Computed values

[r²SCAN] a Si dangling bond (backed by three N) near the interface of Si3N4 on the polar faces of GaN, 5.1 Å into the amorphous Si3N4 from interface 2, the N face, (000-1), of GaN against Si3N4, Fermi level at the VBM of GaN, against H2 molecules (remark: one site in one model; not checked against measurements): formation energy from the H-passivated site (charge +1) = 0.71 eV, formation energy from the H-passivated site (charge 0) = 1.69 eV, formation energy from the H-passivated site (charge -1) = 4.09 eV
[HSE06] N dangling bond (backed by two Si and one Ga) near the interface of Si3N4 on the polar faces of Al0.25Ga0.75N, 1.1 Å into the amorphous Si3N4 from interface 1, the metal face, (0001), of Al0.25Ga0.75N against Si3N4, Fermi level at the VBM of Al0.25Ga0.75N, against H2 molecules (remark: one site in one model; not checked against measurements): formation energy from the H-passivated site (charge +1) = 0.42 eV, formation energy from the H-passivated site (charge 0) = 1.92 eV, formation energy from the H-passivated site (charge -1) = 3.67 eV
[HSE06] Si dangling bond back-bonded to three Si atoms near the HfSiO4/Si(001) interface, 0.6 Å into the Si from interface 2, the lower (001) face of Si against HfSiO4, Fermi level at the VBM of Si, against H2 molecules (remark: one site in one model; not checked against measurements): formation energy from the H-passivated site (charge +1) = 1.10 eV, formation energy from the H-passivated site (charge 0) = 1.19 eV, formation energy from the H-passivated site (charge -1) = 2.04 eV
[r²SCAN] O dangling bond (backed by one Si) near the interface of SiO2 on Si0.75Ge0.25(001) strained to Si, 5.4 Å into the amorphous SiO2 from interface 1, Fermi level at the VBM of Si0.75Ge0.25, against H2 molecules (remark: one site in one model; not checked against measurements): formation energy from the H-passivated site (charge -1) = 2.38 eV
[HSE06] threefold-coordinated Si atom (O_3≡Si•) near the interface of SiO2 on Si(110) (model 2), 3.5 Å into the amorphous SiO2 from interface 1, E_F at the VBM of Si, vs. H2 molecules (remark: one site in one model; not converged with the cell's size; not checked against measurements): formation energy from the H-passivated site (charge +1) = 1.14 eV
[r²SCAN] N dangling bond (backed by three Al) near the interface of Al2O3 on Al0.25Ga0.75N(0001), Al2O3/N-polar Al0.25Ga0.75N(000-1) interface 2, 1.3 Å away on the Al0.25Ga0.75N side, E_F = E_V(Al0.25Ga0.75N), relative to H2 molecules (remark: one site in one model; not checked against measurements): formation energy from the H-passivated site (charge +1) = 2.28 eV, formation energy from the H-passivated site (charge 0) = 2.44 eV, formation energy from the H-passivated site (charge -1) = 3.43 eV
[HSE06] Si dangling bond (backed by three N) near the interface of SiO2 on Si3N4 (model 2), 5.4 Å into the amorphous Si3N4 from interface 1, Fermi level at the VBM of amorphous Si3N4, against H2 molecules (remark: one site in one model; the defect moves or rebonds away from this site; not checked against measurements): formation energy from the H-passivated site (charge -1) = 2.70 eV
[HISS] a Si dangling bond (backed by three C) near the interface of SiO2 on 4H-SiC(11-20), 0.8 Å into the 4H-SiC from interface 1, Fermi level at the VBM of 4H-SiC, against H2 molecules (remark: one site in one model; not checked against measurements): formation energy from the H-passivated site (charge +1) = -0.16 eV, formation energy from the H-passivated site (charge 0) = 1.69 eV, formation energy from the H-passivated site (charge -1) = 5.02 eV
[r²SCAN] Si(001) surface covered with Si4O5N2, Si dangling bond (backed by three Si, a model of the Pb1 centre) near the interface, E_F at VBM(Si), relative to H2 molecules, site 1.1 Å into Si from interface 2 (remark: one site in one model; not checked against measurements): formation energy from the H-passivated site (charge +1) = 1.16 eV, formation energy from the H-passivated site (charge 0) = 1.01 eV, formation energy from the H-passivated site (charge -1) = 1.89 eV
[HSE06] Ga dangling bond with two As and one O back-bond near the Al2O3/cation-terminated In0.5Ga0.5As(001) interface, 0.3 Å into the In0.5Ga0.5As from interface 2, the lower cation-terminated (001) face of In0.5Ga0.5As against Al2O3, Fermi level at the VBM of In0.5Ga0.5As, against H2 molecules (remark: one site in one model; its depth differs with its charge; not checked against measurements): formation energy from the H-passivated site (charge -1) = 1.64 eV
[HSE06] near-interface Ge dangling bond with two Si and one Ge back-bonds at SiO2 on strain-relaxed Si0.5Ge0.5(001), 1.4 Å into the Si0.5Ge0.5 from interface 1, Fermi level at the VBM of Si0.5Ge0.5, against H2 molecules (remark: one site in one model; not checked against measurements): formation energy from the H-passivated site (charge +1) = 0.75 eV, formation energy from the H-passivated site (charge 0) = 0.78 eV, formation energy from the H-passivated site (charge -1) = 1.39 eV
[r²SCAN] N dangling bond (backed by two Al and one Ga) near the interface of SiO2 on the polar faces of Al0.25Ga0.75N, SiO2/N-polar Al0.25Ga0.75N(000-1) interface 2, 1.0 Å away on the Al0.25Ga0.75N side, E_F = E_V(Al0.25Ga0.75N), relative to H2 molecules (remark: one site in one model; not checked against measurements): formation energy from the H-passivated site (charge 0) = 2.43 eV, formation energy from the H-passivated site (charge -1) = 3.70 eV
[HISS] Ge DB with Ge_2O backbonding near the GeO2/Ge(001) interface, E_F at VBM(Ge), relative to H2 molecules, site 0.8 Å into Ge from interface 1 (remark: one site in one model; not checked against measurements): formation energy from the H-passivated site (charge +1) = 0.73 eV, formation energy from the H-passivated site (charge 0) = 0.81 eV, formation energy from the H-passivated site (charge -1) = 1.32 eV